First-principles data

Calculations on intermetallic CaZnIn4 [Cmcm] with MACE-MPA-0 (machine-learned potential) yield a volume of 25.4 Å³/atom. With PET-OMat-S (machine-learned potential), we obtain for Au4Sn3Sb (gold tin antimonide) [Pmm2] a volume of 22.9 Å³/atom. With PBEsol, we obtain for S substituting for O in VOF2 [Pnn2] (1 in 8) a net spin moment of the cell of 8 μB. With PBEsol, we obtain for a neutral missing Al atom (v_Al) in intermetallic Zn3Al [I4/mmm] (32 atoms/cell) a density of states within about 0.4 eV of the Fermi level of 0.330 states/eV per atom. With PBEsol, we obtain for Cu3CoSe4 [P-43m] a volume of 20.1 Å³/atom. With SevenNet-l3i5 (machine-learned potential), we obtain for substitutional Sb on the In site (Sb_In) in CuAu-ordered copper indium sulfide (sublattice concentration 1/8) a substitution energy of 1.48 eV. With MACE-MPA-0 (machine-learned potential), we obtain for Zr5TiN6 (zirconium titanium nitride) [P-6] a volume of 12.8 Å³/atom. Calculations on a neutral missing Zr atom (Va_Zr) in intermetallic HfZrV4 [F-43m] (24-atom simulation cell, with respect to the elemental phases) with PET-OMat-S (machine-learned potential) yield a defect formation energy of 3.34 eV. Calculations on the (11-20) surface of PbGeTeO6 [P312] (10.2 Å film) with SevenNet-0 (machine-learned potential) yield a surface energy of 0.75 J/m2. With r2SCAN, we obtain for the (311) surface plane of intermetallic Rh3Ga [Pm-3m] (11.4 Å thick) a work function of 4.80 eV. With PBEsol, we obtain for LiSrP [Pnma] an energy of formation of -1.01 eV/atom. With r2SCAN, we obtain for substitutional Cr on the vanadium site (Cr_V) in V2MoSi (vanadium molybdenum silicide) [P4_2/mmc] (sublattice concentration 1/16) (remark: doubtful: the average over energy may be far from the value at the Fermi level itself, and can even change the other way) a density of states within about 0.4 eV of the Fermi level of 0.645 states/eV per atom. Calculations on a neutral missing Sb atom (v_Sb) (8-fold site) in LaCoSb2 (lanthanum cobalt antimonide) [P4/nmm] (32 atoms/cell) with PBEsol+DMFT yield a largest lasting moment of a d shell in the paramagnet of 0.692 μB and a largest instantaneous moment of a d shell of 1.494 μB. Calculations on substitutional F on the N site (F_N) (site 2 of 2) in Hf4ZnN3 (hafnium zinc nitride) [P6_3/mmc] (sublattice concentration 1/18) with N12 (remark: doubtful: it includes the strain energy of another functional's geometry) yield a substitution energy of 0.97 eV. Calculations on substitutional Sb on the Co site (Sb_Co) in CoGe2O7Sr2 [P-42_1m] (sublattice concentration 1/4) with HSE06 (remark: doubtful: it includes the strain energy of another functional's geometry) yield a substitution energy of 4.42 eV. With PET-OMat-S (machine-learned potential), we obtain for Al substituting for Ge in NaGeSbO5 [C2/c] (1 in 6) a substitution energy of -1.79 eV.